Calculated properties

Crystal  Symmetry  System  Method  Remark  Result
a-InGaZnO (In:Ga:Zn = 2:1:3)  -  interstitial H (charge -1)  DFT-r2SCAN  not checked against measurements; a learned potential made the glass; without the cell's charged background, about 0.2 eV higher per unit of positive charge; with the core hole its sign may differ; some sites aren't minima in HSE06; some sites include a lasting rearrangement of the glass; most sites probably have a lower form  initial-state O 1s binding-energy shift (averaged over the O within 4 Å of the defect, relative to the same atoms without it, mean over 28 sites) -0.09 eV; initial-state O 1s binding-energy shift (averaged over the O within 4 Å of the defect, relative to the same atoms without it, lowest of 28 sites) -0.21 eV; initial-state O 1s binding-energy shift (averaged over the O within 4 Å of the defect, relative to the same atoms without it, highest of 28 sites) 0.16 eV
h-BN  -  beryllium–silicon complex (Be(B)–Si(B)), at the measured lattice, charge -1, spin 1/2, about C1 symmetry, nucleus: N with 3 B at 1.44 to 1.45 Å, 3.17 Å from the atom with the most spin  DFT-HSE06  this charge is never the stable one  net p spin on the atom (in its PAW sphere) 0.029 electrons
Ge(100)-p(2×2) (clean, buckled dimers)  -  N atom (in C2H6N; bonded to 2 C, and to Ge of the surface) of the adsorbed product of the step ZrCp(NMe2)3 → Zr(C5H5)(NMe2)2* + NMe2*, at a coverage of 0.78/nm²  r2SCAN ΔSCF on r2SCAN+rVV10 geometries  its lab check passed, but had no case like this; the product may have lower forms  core-level N 1s binding energy (from the vacuum level of the adsorbate-free surface, calibrated to one measured line) 402.53 eV
F-covered monoclinic ZrO2(-111), 18.0 F atoms/nm²  -  reaction Zr(HCOO)2* + F* + HCOOH(g) → Zr(HCOO)3* + HF(g) at a top Zr atom (originally bonded to 6 F; already out on the surface, 6.4 Å from its lattice site), rebuilt surface, 1.33 nm² simulation cell  rev-vdW-DF2//r2SCAN+rVV10  not checked against measurements; includes a rearrangement of the surface; the surface has many rebuilt forms, and lower ones may exist; the surface is metastable, as it has a lower form  reaction energy of the ligand's uptake 0.11 eV
dissociation step *CCHCO → *CHC + *CO on the (100) facet of Ir  -  -  r2SCAN+rVV10//rev-vdW-DF2  not checked against measurements  reaction energy (each species adsorbed separately) -1.41 eV
monoclinic HfO2  P21/c  Nb on Hf's site next to a vacancy of O, charge -3, spin 1, on the O site with 3 Hf at a mean 2.08 Å, about C1 symmetry, nucleus: O with 2 Hf at 1.99 to 2.06 Å and 1 Nb at 2.10 Å, 2.1 Å from the atom with the most spin  DFT-HSE06  the ground state is unsure  net p spin on the atom (in its PAW sphere) 0.005 electrons
reaction of Zn(OH)(H2O)2-OGa(OH)2(H2O) with H2C2O4 in water breaking the Zn-O bond (cluster model of an In, Ga, Zn or Sn oxide such as IGZO or ITO)  -  with 3 extra explicit water molecules and 1 M etchant, route where the new group first attaches to the metal  ωB97M-V/SMD//B3LYP-D4  this method missed its lab check; includes the metal's uptake of water; the metal may hold too few waters; forms with a further bridge, which can be much lower, were left out  electronic energy of the second intermediate relative to the separated reactants (with the bond whole and a new group other than water on the metal) -148.0 kJ/mol; electronic energy of the third transition state relative to the separated reactants (Zn-O breaks) -124.8 kJ/mol
1T-HfS2  -  tungsten at an interstitial site  DFT-HSE06  a lower state may be missing; spin-orbit coupling matters here, and is left out; a less sure level; may be too deep; less sure for a partly filled d or f shell; a charge may not be stable; this method missed its lab check  transition level below conduction band (+2/+1) 0.17 eV; transition level above valence band (+1/0) 1.85 eV; transition level below conduction band (+1/0) 0.02 eV
a shorted capacitor of polar (Pca21) Hf0.5Zr0.5O2 (001) between W(110) electrodes  -  8 cation planes thick, ordered alloy, bcc W strained to fit the film, abrupt single-domain model, polarization counted from cubic fluorite, with Mo in place of the metal of the electrode's first plane at its top interface, polarized toward the top interface  LDA on r2SCAN+rVV10 geometries  not checked against measurements  out-of-plane electric field in the film (negative if it opposes the polarization) 0.5 MV/cm
monoclinic ZrO2  -  chlorine–nitrogen complex (Cl(O)–N(O)), charge -1, spin 1/2, on the O site with 4 Zr at a mean 2.21 Å and the O site with 3 Zr at a mean 2.09 Å, about C1 symmetry, nucleus: Zr with 7 O at 2.06 to 2.28 Å, 3.11 Å from the atom with the most spin  r2SCAN on HSE06 geometries  hardly checked against measurements for such a metal; the orbital term is left out, and may be large; the isotropic part lacks core polarization; in a test radical the isotropic part was over 25% off the all-electron value  axial ⁹¹Zr hyperfine coupling b (A∥ = a + 2b) -6.47 MHz
wurtzite AlN(0001) thin film sandwiched between CoAl(110) electrodes under short-circuit conditions  -  8 cation planes thick, CsCl-type CoAl strained to fit the film, abrupt single-domain model, polarized from bottom to top, with one N vacancy in the outermost layer at the bottom interface, one per 42 Å², neutral cell, planes counted from the interface that the polarization points away from  r2SCAN+rVV10  not checked against measurements  density of states at the Fermi level in cation plane 7 0.0040 per eV per cation; density of states at the Fermi level in cation plane 8 0.019 per eV per cation
Mg substituting for one Ni atom at a depth of 3.3 Å in Ni/Si-terminated NiSi(010)  -  shortest axis b, longest axis c  r2SCAN+rVV10 on rescaled rev-vdW-DF2 geometries  the same calculation in rev-vdW-DF2 missed its lab check on pure metals  substitution energy (Mg taken from solid Mg, Ni returned to ferromagnetic solid Ni) 2.58 eV; segregation energy (from the like site 5.0 Å deep, negative if this site is favored) -0.13 eV
α-Al2O3  -  fluorine–nitrogen complex (F(O)–N(O)), charge +1, spin 1/2, about C1 symmetry, nucleus: F with 3 Al at 1.89 to 2.16 Å, part of the defect, 2.66 Å from the atom with the most spin  DFT-HSE06  -  net spin on the atom (in its Voronoi cell) -0.001 electrons
F-bearing amorphous SiO2, rearranged  -  one impact of a neutral 50 eV Ar atom, normal incidence, aimed 0.1 Å from the highest Si atom, on a line passing 0.89 Å from an F 0.8 Å above the top and 0.10 Å from an Si 0.4 Å below the top, slab at 0 K  r2SCAN molecular dynamics  one trajectory, not a mean; a learned potential made the glass  greatest recoil energy of any of the slab's F atoms 18.92 eV
4H-SiC  P63mc, No. 186  vanadium incorporated on the silicon sublattice neighboring hydrogen at an interstitial site, at the k site of Si, total magnetic moment 1 μ_B for q = -1 and 2 μ_B for q = -2  DD-r2SCAN + one-dimensional multiphonon theory with HSE06 coupling  such values missed their lab check badly, and real capture can be far faster  direct multiphonon capture cross-section at 300 K (electron capture at charge -1) 5e-19 cm²
Hf0.5Zr0.5O2 in the polar orthorhombic Pca2_1 structure with Se substituted on 6.25% of the anion sites  -  mechanically free, single SQS configuration Hf16Zr16O60Se4, uniform polarization flip, spacer layers turn polar and polar layers turn into spacers  DFT-PBEsol  not checked against measurements  switching barrier 123.2 meV per formula unit; energy of the reversed state relative to the start, with the dopants left in place 73.9 meV per formula unit; spontaneous polarization (half the charge switched along c) 51.7 μC/cm²
H3PO4-induced splitting of Si(OH)3-OSiH3 (SiO2 model cluster) at its Si–O bond under aqueous conditions  -  plus 4 explicit H2O, etchant conc. 1 M, proceeding associatively on a path other than the lowest found  LC-ωPBE-D3(BJ)/SMD//B3LYP-D4  this method missed its lab check  Gibbs energy barrier at 25 °C (largest rise from the reactants or any minimum reached first) 76.5 kJ/mol
amorphous Al2O3 film on amorphous InGaZn4O7  -  O atom (bonded to 2 Al at 1.81 to 1.92 Å and 2 Zn at 1.98 to 2.17 Å; 3.4 Å from the defect's centre; at the interface) at N on O's site with added H (charge 0; 1.7 Å into the amorphous InGaZn4O7 from the interface) in a stack  HSE06 ΔSCF  atoms' shifts narrowly missed their lab check; one small model of the interface  core-level O 1s binding-energy shift (relative to the same atom without the defect) 0.10 eV
gas-phase dissociation TaO(OH)(OtBu)2⁺ → TaO(OtBu)2⁺ + OH  -  -  ωB97M-V//ωB97X-D3(BJ)  not checked against measurements  dissociation energy at 0 K 3.25 eV
freestanding (110)-oriented rutile TiO2 (P42/mnm) film 6 cation layers thick  -  (2×1) slab cell, clean, 1 La-for-Ti and 1 F-for-O substitutions per 38 Å² surface unit cell, dopants at the slab centre  PBEsol on r2SCAN+rVV10 geometries  not checked against measurements  solution energy (taking up hexagonal La2O3 and HF and giving off rutile TiO2 and H2O) 1.015 eV per La; magnitude of the change on doping in the vacuum-level step 1.50 eV
the aqueous cleavage of the Sn-O bond of Sn(OH)3-OSn(OH)2CH3 (a cluster model of a tin-oxo resist) by H3PO4  -  3 further explicit waters, etchant at 1 mol/L, a path on which the metal first binds the new group  r2SCAN-D4/SMD//B3LYP-D4  this method missed its lab check; includes the metal's uptake of water; the metal may hold too few waters; forms with a further bridge, which can be much lower, were left out  Gibbs energy of the reactant complex relative to the separated reactants (25 °C) -75.7 kJ/mol; Gibbs energy of the first transition state relative to the separated reactants (Sn-O forms, 25 °C) -48.7 kJ/mol; Gibbs energy of the product complex relative to the separated reactants (25 °C) -94.3 kJ/mol
amorphous ternary oxide containing gallium and zinc in a mole ratio of 5 to 1  -  O atom (bonded to 2 Ga and 1 Zn; 3.57 Å from the defect) at interstitial H (charge -1; as a hydroxyl; nearest metals Ga at 2.3 Å, Ga at 2.6 Å, Ga at 2.7 Å, Zn at 3.0 Å and Ga at 3.2 Å)  DFT-r2SCAN  such values missed their lab check; a learned potential made the glass; metals trap two of the electrons; includes a lasting rearrangement of the glass  quadrupole coupling C_Q of ¹⁷O 5.61 MHz; field-gradient asymmetry η 0.39
wurtzite GaN  -  manganese–tin complex (Mn(Ga)–Sn(Ga)), charge +1, spin 2, about C1 symmetry, nucleus: Mn with 4 N at 1.94 to 2.06 Å, part of the defect and with the most spin  PBEsol on HSE06 geometries  transition-metal guests' couplings missed their lab check; the orbital term is left out, and may be large  isotropic ⁵⁵Mn hyperfine coupling a -79.5 MHz; axial ⁵⁵Mn hyperfine coupling b (A∥ = a + 2b) 21.8 MHz
B-Nb2O5  C2/c  interstitial Co  DD-RSH-CAM  a lower state may be missing; less sure for a partly filled d or f shell; an unsure finite-size correction; this method missed its lab check  transition level above valence band (+7/+3) 1.03 eV; transition level below conduction band (+7/+3) 3.79 eV